Simulation summary

We ran DFT-r2SCAN on NiAl in Pm-3m (under uniaxial tension along [111], all other stress components relaxed) and found that its distance between the Ni-Al neighbours that the load stretches most (at 12.5% tensile strain) is 2.787 Å.